Calculated properties

We ran r2SCAN+rVV10 on an Ir(001) coating on HfO2(100) (polar orthorhombic hafnia structure) and found that its spacing is 1.53 Å.
When an In(101) coating on CaF2(110) (fluorite type) is calculated with r2SCAN+rVV10, the spacing is 2.85 Å.
When a Cd(0001) coating on HfO2(100) (polar orthorhombic hafnia structure) is calculated with r2SCAN+rVV10, the spacing is 2.59 Å.
We ran r2SCAN+rVV10 on an In(101) coating on YOF(0001) (rhombohedral oxyfluoride type) and found that its spacing is 2.91 Å.
When Cu(001) on La2SiO5(−101) (X1 oxyorthosilicate structure) is calculated with r2SCAN+rVV10, the spacing is 1.83 Å.
When an Au(111) coating on Ti-terminated CaTiO3(010) (orthorhombic perovskite type) is calculated with r2SCAN+rVV10, the spacing is 2.32 Å.
We ran r2SCAN+rVV10 on a Pt(111) coating on PbF2(111) (fluorite type) and found that its spacing is 2.16 Å.
We ran r2SCAN+rVV10 on a Sn(100) coating on ZrO2-terminated BaZrO3(001) (cubic perovskite type) and found that its spacing is 2.56 Å.
When an Ir(111) coating on Li3PO4(110) (lithiophosphate type) is calculated with r2SCAN+rVV10, the spacing is 2.31 Å.
When a Rh(001) coating on Li3PO4(110) (lithiophosphate type) is calculated with r2SCAN+rVV10, the spacing is 2.22 Å.
We ran r2SCAN+rVV10 on an In(101) coating on NaCl(110) (rock salt type) and found that its spacing is 3.17 Å.
We ran r2SCAN+rVV10 on a Na(110) coating on LaAlO3(11−20) (rhombohedral perovskite type) and found that its spacing is 1.73 Å.
We ran r2SCAN+rVV10 on a Sn(100) coating on SrO-terminated SrTiO3(001) (cubic perovskite type) and found that its spacing is 2.80 Å.
When a Nb(110) coating on SrF2(111) (fluorite type) is calculated with r2SCAN+rVV10, the spacing is 2.37 Å.
We ran r2SCAN+rVV10 on a CuAu(101) coating on La2SiO5(−101) (X1 oxyorthosilicate type) and found that its spacing is 2.06 Å.
When Ni(001) on HfO2(−111) (baddeleyite structure) is calculated with r2SCAN+rVV10, the spacing is 1.38 Å.
When an Au(111) coating on Ga2O3(01−12) (corundum structure) is calculated with r2SCAN+rVV10, the spacing is 2.22 Å.
We ran r2SCAN+rVV10 on Ir(001) on LiNbO3(11−20) (lithium niobate structure) and found that its spacing is 1.51 Å.
When an Ir(111) coating on Nb2O5(110) (B-type pentoxide type) is calculated with r2SCAN+rVV10, the spacing is 2.12 Å.
We ran r2SCAN+rVV10 on an Ag(001) coating on ZrO2(001) (baddeleyite structure) and found that its spacing is 2.00 Å.
When an Au(111) coating on YF3(111) (β-YF3 type) is calculated with r2SCAN+rVV10, the spacing is 2.11 Å.
We ran r2SCAN+rVV10 on a Cu(111) coating on Pb-terminated PbTiO3(100) (tetragonal perovskite type) and found that its spacing is 2.40 Å.
We ran r2SCAN+rVV10 on a Sn(100) coating on ThO2(110) (fluorite type) and found that its spacing is 2.75 Å.
When a Pd(001) coating on MgTiO3(0001) (ilmenite type) is calculated with r2SCAN+rVV10, the spacing is 2.04 Å.
When a TiN(001) coating on YF3(010) (β-YF3 type) is calculated with r2SCAN+rVV10, the spacing is 2.12 Å.
We ran r2SCAN+rVV10 on a Pt(001) coating on TiO2(110) (brookite structure) and found that its spacing is 2.02 Å.
When Au(111) on TiC(110) (rock salt structure) is calculated with r2SCAN+rVV10, the spacing is 2.20 Å.
When an Ir(111) coating on SiO2(0001) (quartz structure) is calculated with r2SCAN+rVV10, the spacing is 3.31 Å.
We ran r2SCAN+rVV10 on a Pb(111) coating on BaWO4(001) (scheelite type) and found that its spacing is 2.97 Å.
We ran r2SCAN+rVV10 on Ni(111) on PbWO4(101) (scheelite structure) and found that its spacing is 2.05 Å.
When a Mo(110) coating on LiF(001) (rock salt type) is calculated with r2SCAN+rVV10, the spacing is 2.67 Å.
We ran r2SCAN+rVV10 on a Ta(110) coating on AlF3(10−10) (rhombohedral trifluoride type) and found that its spacing is 1.90 Å.